With LDA, we obtain for polar orthorhombic (Pca21) ZrO2 with C on 1.56% of the anion sites and compensating vacancies on 1.56% of the O sites (stress-free, Zr32CO62 cell, single domain, axis 1 the long one and 3 along the polarization as counted from fluorite) (remark: not checked against measurements) a piezoelectric charge constant d33 of -2.5 pm/V, a piezoelectric charge constant d31 of 0.3 pm/V, a piezoelectric charge constant d32 of -2.8 pm/V, a piezoelectric charge constant d15 of -0.4 pm/V, a piezoelectric charge constant d24 of 13.0 pm/V and an effective thin-film piezoelectric constant d33,f, clamped in plane, along c of -3.32 pm/V.
Calculations on Gd–Si co-doped polar o-phase Hf₀.₅Zr₀.₅O₂ (Pca2_1) with Gd on 6.25% and Si on 3.12% of cation sites, compensated by vacancies on 1.56% of O sites (stress-free, one Zr₁₅Hf₁₄Gd₂SiO₆₃ SQS, monodomain, 1 = long axis, 3 = polarization direction with fluorite as the nonpolar reference) with LDA (remark: not checked against measurements) yield a piezoelectric charge constant d33 of -1.6 pm/V, a piezoelectric charge constant d31 of 0.6 pm/V, a piezoelectric charge constant d32 of -2.4 pm/V, a piezoelectric charge constant d15 of 3.2 pm/V, a piezoelectric charge constant d24 of 12.9 pm/V and an effective thin-film piezoelectric constant d33,f, clamped in plane, along c of -2.24 pm/V.